Computed values

Calculations on Mg2Cd (space group Cmcm) (+0.8% uniaxial strain along [010]) with DFT (PBE) yield a unit-cell parameter a of 3.251 Å, a unit-cell edge length b of 16.11 Å, a unit-cell edge length c of 5.027 Å, a density ρ of 4.064 g/cc, a mean nearest-neighbour distance of 3.095 Å and a shortest Mg–neighbor distance in the first coordination shell of 3.086 Å. Calculations on GaAlNP (space group R3m) (at 2 GPa) with DFT (PBE) yield a unit-cell parameter a of 3.523 Å, a unit-cell edge length c of 17.46 Å, a density ρ of 3.760 g/cc, a mean nearest-neighbour distance of 2.039 Å, a shortest Ga–neighbor distance in the first coordination shell of 2.117 Å and a maximum first-shell bond length around gallium of 2.340 Å. With DFT (PBE), we obtain for Pb2SnTiO6 (space group P4mm) (-4.5% biaxial strain in the (001) plane) a unit-cell parameter a of 5.414 Å, a unit-cell edge length c of 5.043 Å, a density ρ of 7.606 g/cc, a mean nearest-neighbour distance of 2.033 Å, a shortest Ti–neighbor distance in the first coordination shell of 1.741 Å and a maximum first-shell bond length around titanium of 1.741 Å. Calculations on body-centered cubic Mo with DFT (PBE) yield a unit-cell parameter a of 3.159 Å, a density ρ of 10.11 g/cc, a mean nearest-neighbour distance of 2.736 Å, a shortest Mo–neighbor distance in the first coordination shell of 2.736 Å and a maximum first-shell bond length around molybdenum of 2.736 Å. When it is measured, a = 3.147 Å (bcc, 298 K) and the density is 10.2 g/cm³ (bcc, 298 K). With DFT (PBE), we obtain for a sheet of ZrS2 a unit-cell parameter a of 3.684 Å, a mean nearest-neighbour distance of 2.574 Å, a thickness excluding van der Waals radii of 2.899 Å, a shortest Zr–neighbor distance in the first coordination shell of 2.574 Å and a maximum first-shell bond length around zirconium of 2.574 Å. Calculations on ordered Hg₀.₅Zn₀.₅S (space group P3m1) (-3% uniaxial strain along [11-20]) with DFT (PBEsol) yield a unit-cell parameter a of 3.958 Å, a unit-cell edge length c of 6.619 Å, a density ρ of 6.244 g/cc, a mean nearest-neighbour distance of 2.368 Å, a shortest Zn–neighbor distance in the first coordination shell of 2.306 Å and a maximum first-shell bond length around zinc of 2.387 Å. With DFT (PBE), we obtain for TaWCo6 (space group P-6m2) a unit-cell parameter a of 5.141 Å, a unit-cell edge length c of 4.133 Å, a density ρ of 12.61 g/cc and a mean nearest-neighbour distance of 2.496 Å. With DFT (PBE), we obtain for KTiOTe (space group Pmm2) a unit-cell parameter a of 3.611 Å, a unit-cell edge length b of 4.825 Å, a unit-cell edge length c of 6.327 Å, a density ρ of 3.473 g/cc, a mean nearest-neighbour distance of 2.347 Å and a shortest Ti–neighbor distance in the first coordination shell of 1.935 Å.